Simulation summary

S interface diffusion at the Ir(111) ∥ α-Al2O3(0001) CSL interface (Al-terminated), 3:1 coincidence cell, rotation angle 30°, Al2O3 strained by -1.1% and -1.1%; r²SCAN (remark: this method missed its lab check; an idealized interface; the cell's two interfaces act on each other across the thin layer); diffusion barrier of the S_IrV_Ir pair along [-101]: 2.01 eV; diffusion barrier of the S_IrV_Ir pair along [1-21]: 2.01 eV; migration energy of the S interstitial or interstitialcy along [-101]: 1.18 eV; migration energy of the S interstitial or interstitialcy along [1-21]: 1.18 eV